{"formula": "Ir3 Mo3 Rh2", "sg": "No. 71", "xc": "DFT-r2SCAN", "K0 [GPa]": 319}